DFT results

crystal, case, method, remark, "Arrhenius activation energy E_a,des for desorption of the intact molecule, T = 250 °C [eV]", "log10[k_des,mol (s⁻¹)] at 150 °C", "log10[k_des,mol (s⁻¹)] at 250 °C", "log10[k_des,mol (s⁻¹)] at 350 °C", "log10[k_des,mol (s⁻¹)] at 450 °C"
"aminated monoclinic HfO2(001), with 3.8 bridging NH2 and 3.8 bridging OH per nm²", "MoOCl4 adsorbed, 1.06 nm² cell", transition-state theory on HSE06-D3(BJ)//r2SCAN+rVV10, not checked against measurements; the slab has a lower form, 1.43, 1.1, 4.4, 6.6, 8.1